Computed values

| Formula | Symmetry | System | Theory | Remark | Result |
|---|---|---|---|---|---|
| Ca2Ge2Bi | P4/mbm | - | PBEsol with the coupling to phonons | - | electronic heat capacity coefficient γel 3.80 mJ/(mol K²) |
| GaZnLi | P-6m2 | - | DFT (PBEsol) | - | formation enthalpy -0.23 eV per atom |
| Zr3C2 | C2/m | - | r2SCAN meta-GGA | - | formation enthalpy -0.89 eV per atom |
| Al2W | Fm-3m | - | HSE06 hybrid DFT | - | formation enthalpy 0.75 eV per atom |
| CsSbS2 | C2/c | - | r2SCAN meta-GGA | - | density 3.56 g/cc; energy above the lowest-energy combination of other phases 10 meV atom⁻¹; cohesive energy Ec 3.16 eV per atom |
| beta-MgAgSb | P4/nmm | - | DFT (PBEsol) | - | ρph(300 K) along the most conductive axis 48.09 μΩ-cm; resistivity anisotropy ρ_max/ρ_min 1.29; Ziman resistivity ρe-ph at T = 77 K 11.26 μΩ-cm; phonon-limited temperature coefficient of resistivity α (300 K) 0.34 % per K; Drude transport lifetime τtr at T = 300 K 14.3 fs; plasma frequency (PBEsol) 2.57 eV |
| BeGe2F6 | C2 | - | HSE06 hybrid DFT | - | calculated minimum vertical gap between the valence and conduction bands 5.92 eV |
| NaBaN6F | I4/mcm | - | r²SCAN+rVV10 | - | formation enthalpy -0.81 eV per atom |
| Sn2RbCl5 | I4/mcm | - | r2SCAN meta-GGA | - | r2SCAN electronic dielectric constant 3.93 |
| AlLiC | F-43m | - | the Wannier-Mott model (on r²SCAN's masses and permittivity) | by the Wannier-Mott model | calculated exciton binding energy Eb accounted for in the optical band gap 0.07 eV |
| ZrGeTe3Se | P2_1/m | - | r2SCAN meta-GGA | - | cell volume per atom 31.7 Å³/atom |
| NaLuGe | F-43m | temperature: 300, grain: 50 | Boltzmann equation in PET-MAD, on a structure that the potential relaxed and DFT didn't | - | average κL at 300 K (MLIP, BTE) 15.23 W/m·K; lattice thermal conductivity along the most conductive direction at 300 K from the Boltzmann transport equation with a machine-learned potential 15.23 W/m·K; lowest directional lattice thermal conductivity at 300 K from the Boltzmann transport equation with a machine-learning interatomic potential 15.23 W/m·K; anisotropy factor κ_lat(max)/κ_lat(min) at T = 300 K from the BTE with MLIP force constants 1.00; direction-averaged LTC in the isotopically pure limit at 300 K (MLP-based phonon BTE) 15.39 W/m·K; phonon ⟨Γ/ω⟩ at 300 K (MLIP, BTE) 1.9 % |